We ran r2SCAN + SOC on Rb3ScTa2O8 (P-3m1) and found that its valence spin splitting is 0.00 meV, its valence spin splitting coefficient α is 0.00 eV Å, its conduction spin splitting is 0.00 meV and its conduction spin splitting coefficient α is 0.00 eV Å.
We ran r2SCAN + SOC on RbLi6TaO6 (R-3m) and found that its valence spin splitting is 0.00 meV, its valence spin splitting coefficient α is 0.00 eV Å, its conduction spin splitting is 0.00 meV and its conduction spin splitting coefficient α is 0.00 eV Å.